We ran hybrid DFT (HSE06) on SnGeSb2Te5(010) (Cm) (12.2 Å thick film) and found that its calculated energy band gap is 0.95 eV.
We ran DFT (PBE) on a thin film exposing the (001) face of Fe (roughly 9 Å in thickness, outermost Fe sites occupied by Cu) and found that its density of states N(E) averaged over approximately EF ± 0.2 eV is 0.937 states/eV per atom, its electron spin polarization in an energy window around EF is -48.04 % and its highest spin moment of any atom is 2.481 μB.